{"compound": "Bi2O5S", "space_group": "P1, no. 1", "method": "DFT-r2SCAN", "electron mass (at 41° from a) [m_e]": 0.45, "electron mass (at 38° from the normal to the ac plane) [m_e]": 0.80, "electron mass (at 5° from c) [m_e]": 5.2}
{"compound": "BSeF", "space_group": "Pm, no. 6", "method": "r2SCAN+rVV10", "electron mass (along b) [m_e]": 0.17, "electron mass (at 15° from a) [m_e]": 1.8, "electron mass (at 15° from the normal to the ab plane) [m_e]": 3.1}
{"compound": "KHf2N3", "space_group": "Cmcm", "method": "DFT-r2SCAN", "electron mass (along b) [m_e]": 0.17, "electron mass (along c) [m_e]": 0.26, "electron mass (along a) [m_e]": 17}
{"compound": "CuCaF6", "space_group": "P-1, no. 2", "method": "DFT-r2SCAN", "electron mass (at 14° from [11−1]) [m_e]": 7.3, "electron mass (at 5° from [1−10]) [m_e]": 18}
{"compound": "TcSr2K3O6", "space_group": "C2/m, no. 12", "method": "DFT-r2SCAN", "electron mass (at 17° from the normal to the bc plane) [m_e]": 30, "electron mass (along b) [m_e]": 48}
{"compound": "Ti2CuNa3S6", "space_group": "C2/m, no. 12", "method": "DFT-r2SCAN", "electron mass (at 3° from the normal to the bc plane) [m_e]": 1.4, "electron mass (along b) [m_e]": 1.9, "electron mass (at 3° from c) [m_e]": 4.8}
{"compound": "Gd3Si2O8Br", "space_group": "Ima2", "method": "DFT-r2SCAN", "electron mass (along b) [m_e]": 28}
{"compound": "Sr6N3HCl2", "space_group": "P-3m1, no. 164", "method": "DFT-r2SCAN", "electron mass (in the ab plane) [m_e]": 0.70, "electron mass (along c) [m_e]": 1.3}
{"compound": "ZnNiO2", "space_group": "R-3m", "method": "r2SCAN+U", "electron mass (in the ab plane) [m_e]": 0.27, "electron mass (along c) [m_e]": 0.27}
{"compound": "RhCaCsF6", "space_group": "Imma, no. 74", "method": "DFT-r2SCAN", "electron mass (along a) [m_e]": 0.67, "electron mass (along c) [m_e]": 16, "electron mass (along b) [m_e]": 29}
{"compound": "Ba4Te3S", "space_group": "Pmmm, no. 47", "method": "r2SCAN+rVV10", "electron mass (along b) [m_e]": 0.40, "electron mass (along a) [m_e]": 0.43, "electron mass (along c) [m_e]": 0.45}
{"compound": "Cs6H3Br2Cl", "space_group": "C2/m, no. 12", "method": "r2SCAN+rVV10", "electron mass (at 18° from [10−1]) [m_e]": 0.58, "electron mass (across that direction) [m_e]": 0.53}
{"compound": "ZrHgSe2", "space_group": "R-3m, no. 166", "method": "r2SCAN+rVV10", "electron mass (in the ab plane) [m_e]": 0.30, "electron mass (along c) [m_e]": 0.33}
{"compound": "MgZnO2", "space_group": "R-3m", "method": "DFT-r2SCAN", "electron mass (in the ab plane) [m_e]": 0.31, "electron mass (along c) [m_e]": 0.30}
{"compound": "C7H10AgClN2O4", "space_group": "P-1, no. 2", "method": "r2SCAN+rVV10", "electron mass (at 9° from c) [m_e]": 4.8, "electron mass (at 17° from a) [m_e]": 11, "electron mass (at 19° from the normal to the ac plane) [m_e]": 22}
{"compound": "GaSc3Te6", "space_group": "Cmc21, no. 36", "method": "r2SCAN+rVV10", "electron mass (along c) [m_e]": 0.56, "electron mass (along b) [m_e]": 0.83, "electron mass (along a) [m_e]": 1.2}